Calculated properties

We ran r2SCAN ΔSCF on a nitrogen interstitial (N_i) in β-N4Si3 (charge -1, on the N site with 3 Si at 1.73 to 1.74 Å, atom: N with 1 N at 1.54 Å and 3 Si at 1.70 to 2.15 Å, part of the defect) (remark: such values missed their lab check) and found that its N 1s core-level shift with respect to the site-averaged pristine bulk value is -0.82 eV, its initial-state term of ΔEB(N 1s) (reference: mean over N sites in the perfect lattice) is -0.63 eV and its final-state contribution to the N 1s core-level shift relative to the average over N sites in the perfect crystal is -0.19 eV.
When an N atom (bonded to 2 C and Zr, and to Al of the surface; one of 3 alike) of intact adsorbed Zr(NEtMe)4 on Al2O3(0001) (α phase, clean surface) (0.73 nm⁻² coverage) is calculated with r2SCAN ΔSCF on r2SCAN+rVV10 geometries (remark: not checked against measurements), the N 1s binding energy shift relative to N bonded to 2 C and Zr in gas-phase TEMAZ is 0.79 eV, the initial-state part of the N 1s shift (relative to N bonded to 2 C and Zr in gaseous Zr(NEtMe)4) is 1.38 eV and the final-state (screening) part of the N 1s shift (relative to N bonded to 2 C and Zr in gaseous Zr(NEtMe)4) is -0.59 eV.
When an N atom (bonded to 2 Si at 1.71 to 1.73 Å and 1 Al at 1.89 Å; 0.2 Å into the amorphous Al2O3 from the interface) in a stack of amorphous Al2O3 on amorphous Si3N4 is calculated with r2SCAN ΔSCF on HSE06 geometries (remark: atoms' shifts narrowly missed their lab check; one small model of the interface; the band offset between the layers probably has the wrong sign), the N 1s binding energy shift relative to the average inside the amorphous Si3N4 is -0.38 eV.
When an N atom (in C6H18HfN3; bonded to 2 C and Hf) of the adsorbed product of the step O-H* + HfCp(NMe2)3 → O-Hf(NMe2)3* + CpH on surface-hydroxylated m-HfO2(-111) (2.3 OH_t and 2.3 OH_br per nm²) (0.76 nm⁻² coverage) is calculated with PBEsol ΔSCF on r2SCAN+rVV10 geometries (remark: not checked against measurements; the product may have lower forms), the N 1s binding energy shift vs. N bound to 2 C and Hf in HfCp(NMe2)3 vapor is -0.32 eV.
When an N atom (in a molecule with no bond to the surface; bonded to 2 C and Si) of intact adsorbed SiMe2(NMe2)2 on α-cristobalite SiO2(101) with 4.9 single silanols per nm² (coverage 0.61 per nm²) is calculated with HSE06 ΔSCF on r2SCAN+rVV10 geometries (remark: not checked against measurements), the N 1s binding energy shift relative to N bonded to 2 C and one Si in gas-phase SiMe2(NMe2)2 is 0.28 eV.
We ran PBEsol ΔSCF on r2SCAN+rVV10 geometries on an N atom (in C6H6N; bonded to H and C, and to Ru of the surface) of the adsorbed product of the step aniline → NHPh* + H* (aniline dissociates at a bond to H) on bare Ru(0001) (coverage 0.99 per nm²) (remark: not checked against measurements; the product may have lower forms) and found that its core-level N 1s binding-energy shift (relative to N bonded to 2 H and C in gaseous aniline, after adding the adsorbate-free surface's work function) is -2.57 eV.
We ran r2SCAN ΔSCF on N on B's site in h-BN in P63/mmc (at the measured lattice, charge 0, atom: N with 3 B at 1.44 Å, 3.0 Å from the defect) (remark: such values missed their lab check) and found that its N 1s core-level binding energy shift from the defect-free crystal is -0.17 eV, its initial-state term of ΔEB(N 1s) (defective minus perfect crystal) is -0.17 eV and its final-state relaxation contribution to the N 1s BE shift from the perfect-lattice value is 0.00 eV.
We ran PBEsol ΔSCF on HSE06 geometries on an N atom (bonded to 3 Si at 1.72 to 1.74 Å; 0.4 Å into the amorphous SiO2 from the interface) in a stack of SiO2-covered Si3N4 (model 2) (remark: atoms' shifts narrowly missed their lab check; one small model of the interface; includes this model's interface dipole) and found that its N 1s binding energy shift relative to the average inside the amorphous Si3N4 is 0.34 eV, its initial-state ΔBE(N 1s) vs. mean line in the a-Si3N4 interior is -0.02 eV and its final-state contribution to the N 1s core-level shift relative to the mean line inside the amorphous Si3N4 is 0.36 eV.
We ran PBEsol ΔSCF on r2SCAN geometries on Al on Ga's site in wurtzite GaN in P63mc (charge 0, atom: N with 1 Al at 1.89 Å and 3 Ga at 1.96 Å, 1.9 Å from the defect) (remark: such values missed their lab check) and found that its N 1s core-level binding energy shift from the defect-free crystal is -0.09 eV.
We ran PBEsol ΔSCF on r2SCAN+rVV10 geometries on an N atom (bonded to 3 Si of the surface) of reacted NF3 (split into N (on Si) and 3 × F (on Si)) on Si(100)-2×1 surface saturated with H–Si–Si–OH dimers, all oriented the same way within a row (0.85 nm⁻² coverage) (remark: not checked against measurements; other products may be lower) and found that its ΔBE(N 1s) vs. gas-phase NF3 (reference N bonded to 3 F) is -12.53 eV.
We ran RPBE ΔSCF on r2SCAN+rVV10 geometries on an N atom (bonded to 2 C and Hf, and to Al of the surface) of intact adsorbed HfCp(NMe2)3 on clean NiAl(110) (1.08 nm⁻² coverage) (remark: not checked against measurements; the hole is probably overscreened in this small cell) and found that its N 1s core-level shift relative to N bonded to 2 C and Hf in gas-phase HfCp(NMe2)3, with the work function of the adsorbate-free surface added is 0.53 eV.
We ran HSE06 ΔSCF on an N atom (bonded to 3 Ga at 1.86 to 1.87 Å; 5.6 Å from the defect's centre; 0.8 Å into the Al0.25Ga0.75N from the interface at the N face (000-1) of Al0.25Ga0.75N) at an N vacancy (charge -1; 1.4 Å into the amorphous Si3N4 from the interface at the N face (000-1) of Al0.25Ga0.75N) in a stack of Si3N4/Al0.25Ga0.75N (polar faces) (remark: atoms' shifts narrowly missed their lab check; one small model of the interface; not converged with the cell's size) and found that its N 1s core-level shift relative to the mean binding energy inside defect-free Al0.25Ga0.75N is -1.17 eV.